Simulation summary

r²SCAN gives Y2PF3 (space group Cmmm) (under an applied pressure of 6 GPa) a cell volume per atom of 22 A^3/atom.